Computed values

DFT-LDA run on Re3N (Amm2), substitutional tungsten on the rhenium site (WRe) (12-fold site), +3% biaxial strain in the (11-20) plane, 1/24 doping (remark: doubtful: it includes the strain energy of another functional's geometry) finished: substitution energy = 0.1 eV
MACE-MPA-0 (machine-learned potential) run on RuNiAl2 (P4/mmm), substitutional iridium on the ruthenium site (IrRu), 1-in-8 replacement finished: substitution energy = -0.6 eV
DFT (PBE) run on TaSiC2 (P3m1), Ti substituting for Ta (site 1 of 2), under +1.5% of biaxial strain in the (0001) plane (on the ordered crystal's own axes), 1 in 8 finished: substitution energy = -0.7 eV
PBE+D3(BJ) run on HfSSe (P3m1), Bi substituting for S, under +1.5% of biaxial strain in the (0001) plane, 1 in 9 finished: substitution energy = 3.4 eV
PBE+D3(BJ) run on ZnSiN2 (R3m), substitutional sulfur on the nitrogen site (SN) (next to 1 Si), 1-in-14 replacement (remark: doubtful: it includes the strain energy of another functional's geometry) finished: substitution energy = 1.9 eV
DFT (PBE) run on willemite-II Si3N4 (I-43d), substitutional vanadium on the silicon site, 1-in-12 replacement finished: substitution energy = 1.6 eV
DFT (PBEsol) run on TiW3Al2C2 (P3m1), Ta substituting for W (site 2 of 3), 1 in 12 finished: substitution energy = -1.1 eV
DFT-LDA run on In2Ga3As3Sb2 (P1), substitutional germanium on the antimony site (GeSb) (next to 1 Ga and 3 In), 1-in-6 replacement (remark: doubtful: it includes the strain energy of another functional's geometry) finished: substitution energy = 0.4 eV
r2SCAN meta-GGA run on ScHf3Al12 (P4mm), substitutional indium on the aluminum site (InAl) (site 7 of 8), 1-in-24 replacement (remark: doubtful: it includes the strain energy of another functional's geometry) finished: substitution energy = 0.4 eV
DFT (PBEsol) run on CoP3 skutterudite, substitutional ruthenium on the cobalt site (RuCo), 1-in-8 replacement finished: substitution energy = 0.7 eV
r2SCAN meta-GGA run on ordered Hf0.25Zr0.75C (Pm-3m), substitutional titanium on the zirconium site (TiZr), 1-in-12 replacement finished: substitution energy = 0.5 eV
PET-MAD-S 1.6 (machine-learned potential) run on Be4ReGa (F-43m), Zn substituting for Ga, 1 in 4 finished: substitution energy = 0.6 eV
DFT-LDA run on InGaAl2P4 (Pm), substitutional lead on the indium site (PbIn), 1-in-4 replacement (remark: doubtful: it includes the strain energy of another functional's geometry) finished: substitution energy = 1.6 eV
DFT-LDA run on WMoTe4 (P-6m2), Br substituting for Te (next to 3 W), under +1% of biaxial strain in the (0001) plane, 1 in 16 (remark: doubtful: it includes the strain energy of another functional's geometry) finished: substitution energy = 0.2 eV
DFT (PBE) run on Pd2In3 (P-3m1), substitutional zinc on the indium site (ZnIn) (11-fold site), 1-in-18 replacement finished: substitution energy = 0.2 eV
r²SCAN+rVV10 run on VMo3N4 (P-3m1), substitutional manganese on the vanadium site (Mn_{V}), 1-in-4 replacement (remark: doubtful: it includes the strain energy of another functional's geometry) finished: substitution energy = 2.1 eV
rev-vdW-DF2 run on W3MoSe7Te (Cm), substitutional antimony on the tungsten site (SbW) (site 1 of 3), 1-in-6 replacement (remark: doubtful: it includes the strain energy of another functional's geometry) finished: substitution energy = 3.8 eV
PET-MAD-S 1.6 (machine-learned potential) run on TiW7 (P2/m), Zr substituting for Ti, 1 in 4 finished: substitution energy = 0.8 eV
WC run on Li15Si4 (I-43d), substitutional arsenic on the silicon site (AsSi), 1-in-8 replacement (remark: doubtful: it includes the strain energy of another functional's geometry) finished: substitution energy = -2.0 eV
optB88-vdW run on TaWS2Se2 (P-6m2), substitutional scandium on the tantalum site (ScTa), 1-in-4 replacement finished: substitution energy = -0.7 eV
r²SCAN+SOC run on Th2Sn3Bi3 (R-3m), Pb substituting for Sn, 1 in 12 (remark: doubtful: it includes the strain energy of another functional's geometry) finished: substitution energy = 0.0 eV
r2SCAN meta-GGA run on SnGeO2 (P4/nmm), F substituting for O (next to 4 Ge), 1 in 16 (remark: doubtful: it includes the strain energy of another functional's geometry) finished: substitution energy = 0.6 eV
MACE-MPA-0 (machine-learned potential) run on Sn2CGe (Pmn21), substitutional nitrogen on the carbon site (NC), 1-in-8 replacement finished: substitution energy = -1.0 eV
DFT (PBE) run on ordered Sn0.125Si0.875 (P-43m), substitutional bismuth on the silicon site (BiSi) (next to 4 Si), 1-in-28 replacement finished: substitution energy = 1.4 eV